Simulation summary

When anatase-type TiO₂ with Ge occupying 6 of the Ti sites in 8 formula units (one quasi-random cell, stress-free, space group C2/m) is calculated with r²SCAN+rVV10 (remark: not checked against measurements), the mean distance between titanium and its coordinating neighbours is 1.936 Å, the effective coordination number (ECoN) of Ti is 6, the mean distance between germanium and its coordinating neighbours is 1.890 Å and the effective coordination number (ECoN) of Ge is 6.

When site-exchange disorder in tetragonal Al₃V in I4/mmm, #139 (D022 structure, long-range order parameter 0.75, where 1 is ordered and 0 random) is calculated with LDA on PBEsol geometries (remark: run without spin, though such a defect may be magnetic), the Fermi-level DOS per atom is 0.49 states/(eV atom) and the E − E_perfect per atom is 0.115 eV per atom.

We ran harmonic transition-state theory on r²SCAN+rVV10//rev-vdW-DF2 on the elementary step Al(N(CH₃)₂)2(Me-amd)* → Al(N(CH₃)₂)2* + Me-amd* on the mixed Al/Ni termination of NiAl(110) (Me-amd: N,N'-dimethylacetamidinate) (remark: the same calculation in rev-vdW-DF2 missed its lab check on barriers; the saddle is mainly another motion than the bond's breaking) and found that its lg(k_fwd/s⁻¹) at 200 °C is 8.5, its lg(k_fwd/s⁻¹) at 300 °C is 9.5, its lg(k_fwd/s⁻¹) at 400 °C is 10.1, its 300 °C reverse rate constant per site at unit coverages, log10(k/s⁻¹) is 7.9 and its log10 of the reactive sticking probability at 300 °C is 0.0.

When TiCp adsorbed on Si-terminated TiSi(210) (axes b < c < a) is calculated with rev-vdW-DF2, the q_Bader(ads) is 0.53 e, the work function shift on adsorption at 1 adsorbate per 0.97 nm² is -0.62 eV and the largest harmonic frequency of the adsorbed species is 3148 cm-1.

When a free-standing (100) film of 6 cation layers cut from antipolar orthorhombic (Pbca) HfO2 (indexed on a 10.0 × 5.2 × 5.0 Å cell, with 3 H2O taken up on each face per 26 Å² cell) is calculated with r²SCAN on r²SCAN+rVV10 geometries (remark: not checked against measurements), the excess energy over the bulk monoclinic (P21/c) polymorph and free H₂O molecules at 0 K is -86.4 meV per cation and the ΔE_bulk of the parent phase relative to the m-phase (P21/c) is 44.1 meV per cation.

We ran DFT (PBEsol) on the symmetric tilt boundary Σ99 (557)[1-10] in Au (fcc) (remark: not checked against measurements; a lower structure may exist; the work of separation may be too high; may depend on the cell's size) and found that its work of separation is 1.79 J/m2.

We ran DFT-LDA on Pca2₁ Hf₀.₅Zr₀.₅O₂ with 12.5% Gd on cation sites, compensated by vacancies on 3.12% of O sites ((001) film at 0% biaxial strain, one quasi-random Hf14Zr14Gd4O62 cell, single domain, axis 1 the long one and 3 along the polarization as counted from fluorite) (remark: not checked against measurements) and found that its effective d33 of a film clamped by its substrate, along the film normal is -2.53 pm/V.

We ran DFT (PBEsol) on a free-standing (110) slab, 1.2 nm thick, of cubic CoAl in Pm-3m, #221 (6 atomic layers, with 8.9 N atoms/nm² adsorbed in an ordered layer on the top face) (remark: not checked against measurements; the adsorbed layer is unstable against desorbing as molecules) and found that its adsorption energy per N atom relative to ½ N₂ (negative = bound, no ZPE) is 0.06 eV.